Computed values

Compound & System & Theory & Wiberg bond order from Co to the ligand's alcohol O & Wiberg bond order from Co to the ligand's amine N & Lowest Wiberg bond order from Co to water & Highest Wiberg bond order from Co to water \\
\hline
aqueous [Co(C2H6NO)(H2O)4]²⁺ & octahedral, singlet, ligand bound by 1 alcohol O and 1 amine N; ligand, in any protonation state: ethanolamine & ωB97M-V/SMD//B3LYP-D4 with no outer waters & 0.60 & 0.51 & 0.23 & 0.33 \\